Computed values

Hf₅Si₃ in P6₃/mcm, no. 193 | r²SCAN | resistivity at 300 K 37.0 μΩ cm
AlVO₄ in C2/m, no. 12 | r²SCAN | strongest infrared line 543 cm-1 | strongest infrared line's intensity 2184 km/mol | total infrared intensity 8224 km/mol | highest polar longitudinal frequency 1077 cm-1